Computed values

formula & symmetry & functional & shortest Si–Si distance [Å] & distance between the nearest iron and silicon atoms [Å] & distance between the nearest zirconium and silicon atoms [Å] \\
\hline
tetragonal Zr4Fe4Si7 & #139 & r²SCAN & 2.37 & 2.39 & 2.76 \\